triclinic NaLi$_2$PdCl$_6$ (space group P1)
functional: r2SCAN shifted to the HSE06 gap
refractive index n for 589 nm light polarised at 50° to the c axis: 1.97
refractive index n for 589 nm light polarised at 40° to the c axis: 2.03
refractive index for 589 nm light polarised at an angle of 33° to the a-axis: 2.07